First-principles data

Crystal & Space group & Case & Theory & Result \\
\hline
HfZr2TiO8 & C222 & -1.5% biaxial strain in the (010) plane & hybrid DFT (HSE06) & computed minimum vertical band gap 4.758 eV \\
SrHgSn$_{2}$ & Cmcm & - & DFT (PBEsol) & average DOS within approximately ±0.2 eV of the Fermi level 0.326 states/eV per atom \\